Computed values

formula, space group, functional, result
triclinic CuNi2Ti3(PO4)6, P1, r2SCAN+U shifted to the HSE06 gap, refractive index in the long-wavelength limit 1.76; high-frequency dielectric constant 3.12; n at 589 nm 1.79; birefringence Δn at long wavelengths 0.021; refractive-index anisotropy at 589 nm 0.021; Abbe number 38
Ba3Pd4Cu4, I-43m, r2SCAN meta-GGA, real relative permittivity (n² − k²) at 633 nm -3.5; absorptive part ε2 of the complex permittivity for 633 nm light 21
monoclinic CsRbSiO2S, C2/m, r2SCAN+rVV10, energy spacing of the two uppermost valence bands 0.00 eV
monoclinic Bi5FeTi3O15, Cm, r2SCAN+U, electron density-of-states effective mass 2.1 m_e; NC (300 K) 7.5e+19 per cm³; gap to the next-higher conduction band in the same spin channel 0.06 eV; hole mass 1.1 m_e; density of states effective mass of holes 1.4 m_e; valence band effective density of states Nv at room temperature 4e+19 per cm³
GdTbZn2As2O2, P4mm, r2SCAN shifted to the HSE06 gap, refractive index perpendicular to the c axis at 589 nm 3.51; refractive index for 589 nm light polarised parallel to the c-axis 3.18
monoclinic CaAl2Br8, C2/m, r2SCAN+rVV10, electron density-of-states effective mass 0.46 m_e; NC (300 K) 7.9e+18 per cm³; ΔE to next CB 0.71 eV; hole mass 5.1 m_e; density of states effective mass of holes 5.1 m_e; valence band effective density of states Nv at room temperature 2.9e+20 per cm³
RbPHSe3, C2/m, r2SCAN+rVV10 shifted to the HSE06 gap, refractive index at 589 nm for light polarized along b 2.45; 589 nm refractive index for polarization 36° off the c-axis 2.50; principal refractive index at 589 nm (49° from a) 2.58
monoclinic Eu2Zn(BO3)2, C2/m, r2SCAN meta-GGA, minimum B–O interatomic distance 1.37 Å; minimum Zn–O interatomic distance 2.06 Å; minimum Eu–O interatomic distance 2.58 Å